ωB97X-D3(BJ) gives the gas-phase ligand exchange Co(acac)2 + BH3 → CoH(acac) + BH2OC(CH3)(CHC(CH3)(O)) (acac: acetylacetonate) a change in entropy from reactants to products at 298 K and 1 bar of 35.3 J/(mol K) and a ZPE contribution to the enthalpy of reaction of 9.0 kJ mol⁻¹.
ωB97X-D3(BJ) gives the gas-phase ligand exchange Cu(iPr-amd) + SiH2Cl2 → CuCl + SiH2ClN(C(CH3)(NCH(CH3)2))(CH(CH3)2) (iPr-amd: N,N'-diisopropylacetamidinate) a change in entropy from reactants to products at 298 K and 1 bar of -22.9 J/(mol K) and a ZPE contribution to the enthalpy of reaction of 5.3 kJ mol⁻¹.
ωB97X-D3(BJ) (ωB97X-V for some structures) gives the gas-phase ligand exchange Ru(Me-amd)2(CO)2 + SiH2Cl2 → Ru(Me-amd)Cl(CO)2 + SiH2ClN(C(CH3)(NCH3))(CH3) (Me-amd: N,N'-dimethylacetamidinate) a change in entropy from reactants to products at 298 K and 1 bar of 17.8 J/(mol K) and a ZPE contribution to the enthalpy of reaction of 1.0 kJ mol⁻¹.
ωB97X-D3(BJ) gives the gas-phase reaction Hf(N(CH3)2)3Cp + SiH3NHSiH3 → Hf(N(SiH3)2)(N(CH3)2)3 + CpH (second reactant: a molecular model of an imide bridge; surface modeled: silicon nitride) a change in entropy from reactants to products at 298 K and 1 bar of 3.0 J/(mol K) and a ZPE contribution to the enthalpy of reaction of -2.3 kJ mol⁻¹.